Simulation summary

Rb2FeBr4 (I4/mmm) was studied in PBEsol+DMFT (remark: not the ground state), where its maximum PM-phase persistent d-shell moment equals 3.866 Bohr magnetons and its maximum equal-time d-shell moment equals 3.883 Bohr magnetons.
CoIn2NiSb2 (R3m) (+1% biaxial strain in the (10-10) plane) was studied in PBEsol+DMFT, where its maximum PM-phase persistent d-shell moment equals 0.134 Bohr magnetons, its maximum equal-time d-shell moment equals 1.359 Bohr magnetons and its quasiparticle mass enhancement equals 1.247.
Within PBEsol+DMFT, Hf2ZrTa3Ti6 (Cmmm) (on the lattice of Hf2ZrTa3Mn6) is found to have a maximum PM-phase persistent d-shell moment of 0.186 Bohr magnetons, a maximum equal-time d-shell moment of 1.641 Bohr magnetons and a quasiparticle mass enhancement of 1.114.
Within PBEsol+DMFT, Nb3S2 (I4/mmm) is found to have a maximum PM-phase persistent d-shell moment of 0.093 Bohr magnetons, a maximum equal-time d-shell moment of 1.693 Bohr magnetons and a quasiparticle mass enhancement of 1.097.
K2TiO3 (Imm2) was studied in PBEsol+DMFT, where its maximum PM-phase persistent d-shell moment equals 0.000 Bohr magnetons and its maximum equal-time d-shell moment equals 1.201 Bohr magnetons.
Heusler InMnPd2 (-0.75% biaxial strain in the (001) plane) was studied in PBEsol+DMFT, where its maximum PM-phase persistent d-shell moment equals 4.019 Bohr magnetons and its maximum equal-time d-shell moment equals 4.096 Bohr magnetons.
Mo3SSe3Te2 (P3m1) (on the lattice of Zr3SSe3Te2) was studied in PBEsol+DMFT, where its maximum PM-phase persistent d-shell moment equals 1.857 Bohr magnetons and its maximum equal-time d-shell moment equals 2.461 Bohr magnetons.
CuNiSi2Zr (I-4m2) was studied in PBEsol+DMFT, where its maximum PM-phase persistent d-shell moment equals 0.033 Bohr magnetons, its maximum equal-time d-shell moment equals 0.949 Bohr magnetons and its quasiparticle mass enhancement equals 1.058.
Al2NiRh (Fm-3m) was studied in PBEsol+DMFT, where its maximum PM-phase persistent d-shell moment equals 0.093 Bohr magnetons, its maximum equal-time d-shell moment equals 1.088 Bohr magnetons and its quasiparticle mass enhancement equals 1.182.
Within PBEsol+DMFT, Al3CoSi2Y3 (P-62m) is found to have a maximum PM-phase persistent d-shell moment of 0.098 Bohr magnetons, a maximum equal-time d-shell moment of 1.413 Bohr magnetons and a quasiparticle mass enhancement of 1.099.
Within PBEsol+DMFT, LaPdSiN (P4/nmm) is found to have a maximum PM-phase persistent d-shell moment of 0.023 Bohr magnetons, a maximum equal-time d-shell moment of 0.750 Bohr magnetons and a quasiparticle mass enhancement of 1.008.
Within PBEsol+DMFT, HfMoNb2 (P4/mmm) is found to have a maximum PM-phase persistent d-shell moment of 0.090 Bohr magnetons, a maximum equal-time d-shell moment of 1.744 Bohr magnetons and a quasiparticle mass enhancement of 1.081.